DFT (r2SCAN) gives a P_Si substitutional defect at the Σ5 (310)[001] symmetric tilt GB in NiSi2 (fluorite) (substitutional at a Si site 1.1 Å from the GB plane, one solute per 0.92 nm²) (remark: not checked against measurements) an E_seg relative to a substitutional site in bulk NiSi2 (negative if bound) of -0.51 eV.
DFT (r2SCAN) gives S substituting for Si at the coincidence interface of Si-terminated NiSi2(111) with Ti-terminated TiN(111) (substituting for Si 0.8 Å from the interface plane, one solute atom per 0.88 nm², matched at 7:12 surface cells, rotated by 10.9°, TiN strained by -2.8% and -2.8%) (remark: not checked against measurements; an idealized interface, with no sites tried inside the TiN) an E_seg relative to a substitutional site in bulk NiSi2 (negative if bound) of -0.81 eV.
DFT (r2SCAN) predicts that S substituting for Ni at the metastable form of the coincidence interface of Si-terminated NiSi2(111) with O-terminated α-quartz SiO2(0001) (substituting for Ni 0.9 Å from the interface plane, one solute atom per 0.88 nm², matched at 7:4 surface cells, rotated by 19.1°, SiO2 strained by 2.4% and 2.4%) (remark: not checked against measurements; an idealized interface, with no sites tried inside the SiO2; the partner has distorted; the clean interface may be only metastable; the solute relaxes over 1 Å off that site) has an E_seg relative to a substitutional site in bulk NiSi2 (negative if bound) of -2.54 eV.